Calculated properties

Within r2SCAN+rVV10, a freestanding (101)-oriented tetragonal ZrO₂ (P42/nmc) thin film with a thickness of 6 cation layers (indexed using lattice parameters 3.6, 3.6 and 5.2 Å, nothing adsorbed, 1 Sr-for-Zr substitution(s) with 1 O vacancy per 45 Å² cell, dopants at the film center) (remark: not checked against measurements; the doped film is only metastable) is found to have an avg. effective CN of Sr of 7.9, an avg. bond length (Sr) of 2.480 Å, an avg. Sr partial charge (Bader) of 1.60 e, a closest Sr-to-O-vacancy distance of 4.11 Å and an avg. bond-vector change (far from dopants) of 0.15 Å.